SrPt2 (space group Fd-3m), La substituting for Sr, 1 in 8 by GGA-PBE → near-Fermi-level density of states (DOS, window half-width ≈ 0.4 eV) 0.596 states/eV per atom
GaAl$_5$PAs$_5$ (space group P3m1, no. 156), neutral Al vacancy (site 5 of 5), 36-atom supercell by DFT-LDA → near-Fermi-level density of states (DOS, window half-width ≈ 0.4 eV) 0.360 states/eV per atom